Calculated properties

diamond(111) with H covering the rest of the surface, reaction PH2* → PH* + H* (decomposition of an adsorbed fragment; the group's H moves to a surface C atom that is two bonds from its site) at two neighbouring top atoms (C-PH2 and bare C), 0.88 nm² supercell; HSE06-D3(BJ)//r²SCAN+rVV10 (remark: its k-points omit Γ, so the gap may be too wide); calculated electronic gap of the thin slab model with its surface states prior to the reaction step 2.92 eV; E_HOMO − E_vac of the slab before the reaction step -4.72 eV; lowest unoccupied orbital energy of the unreacted slab on the vacuum scale -1.81 eV; calculated E_gap (thin slab, incl. surface states, TS) 2.11 eV; calculated thin-slab Eg including surface states in the adsorbed-product state 1.83 eV
bare (111) surface of cubic bixbyite Y2O3, etch step Br2(g) → Br (on 1 O) + Br (on 3 Y) (Br2 breaking its Br-Br bond), 1.94 nm² surface cell; HSE06-D3(BJ)//r²SCAN+rVV10; calculated thin-slab bandgap (before the etch step, surface states included) 4.36 eV; E_HOMO − E_vac of the slab before reaction -6.38 eV; slab conduction band minimum (CBM) including surface states, relative to vacuum, before reaction -2.01 eV; calculated Eg of the thin slab with adsorbed products, surface states included 3.10 eV
AlN(10-10), with one NH2 on each top Al and one H on each top N, reaction N-AlH2(NEtMe2)* + NH3 → N-AlH(NH2)(NEtMe2)* + H2 (co-reactant's ligand exchange; following N-H* + AlH3(NEtMe2) → N-AlH2(NEtMe2)* + H2; the grafted Al is bonded to one N and two NH2 of the surface), 0.93 nm² cell; HSE06-D3(BJ)//r²SCAN+rVV10 (remark: a ligand had already left the adsorbed group, unlike in the equation; the reference surface relaxed to a lower form; the starting fragment isn't quite the equation's); calculated electronic gap of the thin slab model with its surface states prior to the reaction step 4.85 eV; E_HOMO − E_vac of the slab before the reaction step -5.92 eV; lowest unoccupied orbital energy of the unreacted slab on the vacuum scale -1.07 eV; calculated post-reaction bandgap of the thin slab with surface states included and any volatile product desorbed 4.83 eV; ε_HOMO of the product slab relative to the vacuum level after removal of any volatile product -5.68 eV; lowest unoccupied orbital energy of the slab on the vacuum scale after the step, once any gaseous product has left -0.85 eV
bare GaAs(110), etch step *AsH2 + *AsH → *As + AsH3(g) (AsH3 forming from AsH2 and a neighbouring AsH; once the site has reacted with 3 HCl), 1.35 nm² cell; HSE06-D3(BJ)//r²SCAN+rVV10 (remark: its k-points omit Γ, so the gap may be too wide; the product's form varies between like surfaces); calculated HOMO–LUMO gap of the thin slab after the step (including surface states, any gaseous product removed) 2.05 eV; position of the slab's highest occupied electronic level after the step and loss of any gaseous product (vacuum level set to zero) -6.57 eV; bottom of the slab's unoccupied states relative to vacuum at the end of the step, with any evolved gas removed -4.52 eV